## CsS2O4 (P21/c)
r2SCAN results
average Bader charge of Cs: 0.93 e
average Bader charge of S: 2.26 e
average Bader charge of O: -1.36 e

## Bi3PS3 (P21/m)
r2SCAN+rVV10 results
average Bader charge of Bi: 1.21 e
average Bader charge of P: -0.94 e
average Bader charge of S: -0.89 e

## Al₂InRbBr₈ (R-3)
r2SCAN+rVV10 results
average Bader charge of Rb: 0.88 e
average Bader charge of In: 0.78 e
average Bader charge of Al: 2.36 e
average Bader charge of Br: -0.80 e

## Co(H2SeO3)2Cl2·2H2O (P21/c)
r2SCAN+U+rVV10 results
average Bader charge of Co: 1.42 e
average Bader charge of H: 0.64 e
average Bader charge of Se: 2.09 e
average Bader charge of Cl: -0.70 e
average Bader charge of O: -1.17 e

## K2CaMg5Si8O22(OH)2 (C2)
r2SCAN results
average Bader charge of K: 0.87 e
average Bader charge of Ca: 1.65 e
average Bader charge of Mg: 1.77 e
average Bader charge of H: 0.54 e
average Bader charge of Si: 3.33 e
average Bader charge of O: -1.66 e

## C₁₈H₂₄FeN₁₄O₆ (R-3)
r2SCAN+rVV10 results
average Bader charge of Fe: 1.28 e
average Bader charge of C: 0.61 e
average Bader charge of O: -0.58 e
average Bader charge of N: -1.00 e
average Bader charge of H: 0.22 e

## Au₄Ir₃RhLa₈ (R-3m)
r2SCAN results
average Bader charge of La: 1.46 e
average Bader charge of Rh: -1.61 e
average Bader charge of Ir: -1.80 e
average Bader charge of Au: -1.18 e

## SrBi2O6 (P63/mcm)
r2SCAN results
average Bader charge of Sr: 1.72 e
average Bader charge of Bi: 2.59 e
average Bader charge of O: -1.15 e

## Zr3TiSb4 (R3)
r2SCAN results
average Bader charge of Zr: 1.25 e
average Bader charge of Ti: 1.12 e
average Bader charge of Sb: -1.22 e

## Pb₃O₃H₂I₂ (C2/m)
r2SCAN results
average Bader charge of Pb: 1.29 e
average Bader charge of O: -1.23 e
average Bader charge of H: 0.56 e
average Bader charge of I: -0.64 e

## Ba₄GeBi₄ (P4₂/nmc)
r2SCAN+rVV10 results
average Bader charge of Ba: 1.28 e
average Bader charge of Ge: -0.27 e
average Bader charge of Bi: -1.22 e

## hörnesite (Mg₃(AsO₄)₂·8H₂O)
r2SCAN+rVV10 results
average Bader charge of Mg: 1.77 e
average Bader charge of H: 0.64 e
average Bader charge of As: 2.82 e
average Bader charge of O: -1.32 e

## Al₃RhLa₂ (R-3m)
r2SCAN results
average Bader charge of La: 1.14 e
average Bader charge of Rh: -1.84 e
average Bader charge of Al: -0.14 e

## PdLiRbCl₆ (P312)
r2SCAN+rVV10 results
average Bader charge of Rb: 0.89 e
average Bader charge of Li: 0.91 e
average Bader charge of Pd: 1.07 e
average Bader charge of Cl: -0.48 e

## V₃Zr₂Ge₄ (P2₁/c)
r2SCAN results
average Bader charge of Zr: 1.41 e
average Bader charge of V: 0.84 e
average Bader charge of Ge: -1.33 e

## C₇H₁₁CuI₂N₂ (C2/m)
r2SCAN+rVV10 results
average Bader charge of N: -1.33 e
average Bader charge of H: 0.17 e
average Bader charge of Cu: 0.37 e
average Bader charge of C: 0.21 e
average Bader charge of I: -0.54 e

## Sr3Mg2Sn4 (C2/m)
r2SCAN results
average Bader charge of Sr: 1.35 e
average Bader charge of Mg: 1.42 e
average Bader charge of Sn: -1.72 e

## Cu₄Pd₁₅Sc (P4/mmm)
r2SCAN results
average Bader charge of Sc: 1.67 e
average Bader charge of Pd: -0.19 e
average Bader charge of Cu: 0.31 e

## Rb₃PuO₄(OH)₂·H₂O (P2₁/c)
r2SCAN+U results
average Bader charge of Rb: 0.88 e
average Bader charge of Pu: 2.74 e
average Bader charge of O: -1.11 e
average Bader charge of H: 0.59 e

## Zn₅Co₂La (Immm)
r2SCAN results
average Bader charge of La: 1.43 e
average Bader charge of Co: -0.48 e
average Bader charge of Zn: -0.09 e

## Cr₂Cs₂O₇ (P-1)
r2SCAN results
average Bader charge of Cs: 0.92 e
average Bader charge of Cr: 2.17 e
average Bader charge of O: -0.88 e

## NH4Y(C2O4)(SO4)·H2O (P21/c)
r2SCAN+rVV10 results
average Bader charge of N: -1.15 e
average Bader charge of H: 0.55 e
average Bader charge of Y: 2.37 e
average Bader charge of C: 1.76 e
average Bader charge of S: 4.11 e
average Bader charge of O: -1.35 e

## Sn₄Ga₃InBa₂ (P-4m2)
r2SCAN results
average Bader charge of Ba: 1.29 e
average Bader charge of In: -0.11 e
average Bader charge of Ga: -0.22 e
average Bader charge of Sn: -0.45 e

## RbCu2F7 (C2/c)
r2SCAN results
average Bader charge of Rb: 0.94 e
average Bader charge of Cu: 1.61 e
average Bader charge of F: -0.59 e